DFT results

According to r²SCAN, the neutral V_Sc defect in ScPd in Pm-3m, cubic (supercell of 32 atoms) has an average nearest-neighbor outward relaxation at the defect site of 0.147 Å and a maximum host-atom displacement of 0.155 Å.
At the HSE06 level, the Ta_Zr defect (13-fold site) in Zr₄MoIn₃ in P4/mmm, tetragonal (1 out of 16) shows a ΔE_sub of 0.32 eV.
At the LDA level, the neutral Nᵢ defect in TiNbZn₂ in P4/mmm, tetragonal (pure-element reservoirs, 32-atom supercell) (remark: doubtful: it includes the strain energy of another functional's geometry) shows a defect formation enthalpy ΔHf of -3.04 eV.
At the PBEsol level, the Cl_S defect in Y₂SiS in I4₁/amd, tetragonal (dopant: Cl, 6.25%) shows a N(E) within ~0.4 eV of EF of 0.255 states/eV per atom.
According to r²SCAN, Cu2InMnSe4 in I-42m has a N(E) within ~0.4 eV of EF of 0.397 states/eV per atom, a spin polarization near EF of 60.11 % and a maximum spin magnetic moment on a single atom of 4.236 Bohr magnetons.
At the r2SCAN+D3(BJ)-ATM level, Zr2PdH2 in I4/mmm shows an average volume per atom of 12.8 A^3/atom.
According to HSE06, tetragonal SiS2 in I-42d has a calculated largest eigenvalue gap in the neighborhood of the Fermi level of 4.304 eV and a calculated energy separation between the highest filled and lowest empty states of 4.304 eV.
According to HSE06, Ca₂LaGa₆ in P6/mmm, hexagonal has a calculated E_gap of 0.00 eV.
According to LDA, the (010) facet of ordered InP₀.₂₅As₀.₇₅ in Cm, monoclinic (d_slab = 10.7 Å) has a conduction band minimum below the vacuum level of 4.36 eV.
According to HSE06, the (10-10) facet of Ti₄Ru in R-3m, rhombohedral (d_slab = 5.1 Å) has a calculated E_gap of 0.00 eV.
According to Hartree-Fock, the neutral V_Al defect (site 6 of 7) in ordered Ga₀.₁₂₅Al₀.₈₇₅P₀.₅As₀.₅ in P1, triclinic (supercell of 32 atoms) (remark: doubtful: the moment doesn't fit the electron count, so bands are partly filled on this k-mesh) has a net magnetic moment of the simulation cell (spin only) of 2 Bohr magnetons and a maximum spin magnetic moment on a single atom of 0.428 Bohr magnetons.
At the v2-sregTM level, the neutral Al_Zr defect in ZrGaAl₂ in I4/mmm, tetragonal (supercell of 36 atoms) shows a N(E) within ~0.4 eV of EF of 0.321 states/eV per atom.
According to r²SCAN, the (100) facet of Li₂PbGeSe₄ in I-42m, tetragonal (d_slab = 6.8 Å) has a valence band maximum below the vacuum level of 6.29 eV.
According to rev-vdW-DF2, the (100) surface of CoPt3Ni2 in C2/m (19.4 Å film) has a net magnetization of 0.72 μB/atom.
At the HSE06 level, the S_Se defect in ordered SrSe₀.₈Te₀.₂ in I4/m, tetragonal (1 out of 16) shows a length of lattice vector a of 10.03 Å, a length of lattice vector c of 6.364 Å, an average distance from the dopant site to its 6 nearest neighbors of 3.105 Å and a lattice volume change on a per-atom basis of -0.526 %.
At the MS1 level, the (100) facet of ordered Hf₀.₈Ti₀.₂N in I4/m, tetragonal (d_slab = 7.0 Å) shows a vacuum work function of 2.39 eV.